Computed values

| Crystal | Case | Method | Remark | in-plane biaxial strain of the CuGaP2Se6 layer [%] | Magnitude of the electrostatic potential step across a lone CuGaP2Se6 layer on this lattice [V] | in-plane biaxial strain of the MoS2 layer [%] |
|---|---|---|---|---|---|---|
| bilayer heterojunction with a MoS2 top layer and a polar CuGaP2Se6 bottom layer | 2×2 on 1×1 cells, the polar layer strained to fit | r2SCAN+rVV10 | not checked against measurements | 0.40 | 0.358 | 0.00 |